rev-vdW-DF2 run on SnCl4 adsorbed on bare Ru(0001), coverage 0.99 per nm², reacted: split into Sn (on Ru) and 4 × Cl (on Ru), 4 Sn-Cl bonds opened finished: shortest bond from adsorbate Sn to surface Ru = 2.66 Å